Q: What does HSE06 hybrid DFT give for a (110) slab of Pt4Rh (film thickness ~9 Å, {210}-oriented with respect to the parent cubic axes)?
A: The computed Eg is 0.00 eV.

Task: estimate the HSE06 hybrid DFT result for La2LuP5Y2 (space group C2/m).
Answer: computed Eg 0.00 eV

Q: What does HSE06 hybrid DFT give for Ba6Ni2O5S3 (space group C2)?
A: The computed Eg is 2.31 eV.

Q: What does HSE06 hybrid DFT give for the (100) face of NbNiTa (space group Fddd) (t_film = 7.5 Å)?
A: The computed Eg is 0.00 eV.

Task: estimate the DFT (PBEsol) result for a (10-10) slab of AgAu5 (~9 Å thick ({11-20} of the parent hexagonal lattice)).
Answer: computed Eg 0.00 eV

Q: What does HSE06 hybrid DFT give for Sc3RhIn3Sn2 (space group P-62m)?
A: The computed Eg is 0.00 eV.

Q: What does HSE06 hybrid DFT give for Ag2BrCl (space group I-42d)?
A: The computed Eg is 2.41 eV.

Q: What does HISS give for a (110) slab of SnTi2V (with a thickness of about 12 Å, orientation given in the ordered crystal's own axes)?
A: The computed Eg is 0.00 eV.

Task: estimate the HSE06 hybrid DFT result for AlPt5 (space group Cmmm).
Answer: computed Eg 0.00 eV

Task: estimate the vdW-DF2 result for an isolated sheet of Li2HfCl6 (lithium hafnium chloride) (space group R-3) (2 layers thick).
Answer: computed Eg 4.32 eV

Task: estimate the HSE06 hybrid DFT result for AuCo2CuSn4 (space group P-3m1).
Answer: computed Eg 0.00 eV

Q: What does TASK give for the (100) face of AlBN2 (space group P-4m2) (t_film = 9.8 Å)?
A: The computed Eg is 3.38 eV.

Q: What does EV93 give for Br6KNaTe (space group P312)?
A: The computed Eg is 2.73 eV.

Q: What does DFT-LDA give for the (110) face of AgHfPd2 (space group P4/mmm) (t_film = 9.6 Å)?
A: The computed Eg is 0.00 eV.

Task: estimate the HSEsol result for the (11-20) face of NiRu (space group P3m1) (t_film = 3.9 Å).
Answer: computed Eg 0.00 eV

Q: What does r2SCAN meta-GGA give for the (100) face of HgSnTe4Tl2 (space group I-42m) (t_film = 16.8 Å)?
A: The computed Eg is 0.82 eV.

Q: What does HSE06 hybrid DFT give for the (10-10) face of AgAl5 (space group P-3m1) (t_film = 9.9 Å)?
A: The computed Eg is 0.00 eV.

Q: What does HSE06 hybrid DFT give for the (100) face of Ir8Rh (space group I4/mmm) (t_film = 4.1 Å)?
A: The computed Eg is 0.00 eV.

Q: What does HSE06 hybrid DFT give for the (100) face of B2CNi2Sm (space group I4/mmm) (t_film = 5.4 Å)?
A: The computed Eg is 0.00 eV.

Task: estimate the DFT-LDA result for CdMgS2 (space group Pmc21).
Answer: computed Eg 1.96 eV

Q: What does optB88-vdW give for SbS2 (space group C2/m)?
A: The computed Eg is 0.84 eV.

Q: What does HSEsol give for the (101) face of AgAs2Sc (space group P4/nmm) (t_film = 10.7 Å)?
A: The computed Eg is 0.00 eV.

Task: estimate the DFT (PBEsol) result for the (100) face of GdKNaO5Ta (space group P4/nmm) (t_film = 11.3 Å).
Answer: computed Eg 2.65 eV

Task: estimate the DFT-LDA result for the (001) face of YZn3 (space group Pnma) (t_film = 9.9 Å).
Answer: computed Eg 0.00 eV